Crystal; Case; Theory; Remark; Result
V_Si near the nitrided SiO2/4H-SiC interface on the polar faces; 0.6 Å into the 4H-SiC from interface 1, the Si face, (0001), of 4H-SiC against nitrided SiO2, at a site bonded to 3 C + 1 N; HISS; "one site in one model; the same calculation in HSE06 missed its lab check"; transition level above valence band of 4H-SiC (-2/-3) 3.43 eV
C_i near the Al2O3/4H-SiC(0001) interface; 4H-SiC(0001) Si-face/Al2O3 interface 1, site 4.4 Å on the 4H-SiC side, 1 C and 2 Si bonds at charge +2 vs. 1 C and 3 Si bonds at charge -2; HISS; "one site in one model; the same calculation in HSE06 missed its lab check"; "transition level above valence band of 4H-SiC (+2/+1) 1.10 eV; transition level above valence band of 4H-SiC (+1/0) 1.82 eV; transition level above valence band of 4H-SiC (0/-1) 2.73 eV; transition level above valence band of 4H-SiC (-1/-2) 3.24 eV"